Calculated properties

At the r2SCAN+U level, NiO6RhSr2 (I4/m) shows a separation of the two highest valence bands in the VBM spin channel of 0.00 eV.
At the DFT-r2SCAN level, La3Mg4Sc (P4/mmm) shows a calculated VBM–CBM gap of 0.00 eV.
At the DFT-r2SCAN level, NbCuAuZn (P4mm) shows a rigidity modulus of 44.3 GPa, a modulus of elasticity in tension of 121 GPa, a ν of 0.37, a ρ of 11.6 g cm⁻³, an incompressibility K of 158 GPa and an elastic anisotropy (universal index) of 2.5.
According to r2SCAN+rVV10, Bi4H2OSr8 (I4/mmm) has an unsigned quadrupole coupling constant (QCC) of H of 0.0018 MHz and a highest NQR transition frequency for H of 0.0013 MHz.
At the r2SCAN + spin-orbit coupling level, Ba2La3NbO15Ti3 (P3c1) shows a valence-band spin splitting Δv of 0.00 meV and a spin-orbit-induced spin splitting in the conduction band of 0.00 meV.
According to DFT-r2SCAN, SiSr3Zn3 (C2/m) has an average net Bader charge per Sr atom of 1.27 e, an average net Bader charge per Zn atom of -0.87 e and an average net Bader charge per Si atom of -1.20 e.
According to DFT-r2SCAN, Ag8InZn4 (C2/m) has a width of the photon-energy range with hyperbolic dispersion of 0.00 eV and an avg. Im ε_inter for λ from 800 to 2500 nm of 35.
At the r2SCAN+rVV10 shifted to the HSE06 gap level, Cd2Hg2Se5Zn (I-4m2) shows an index of refraction at 589 nm for light polarized perpendicular to the c-axis of 2.76 and a refractive index for 589 nm light polarised parallel to the c-axis of 2.96.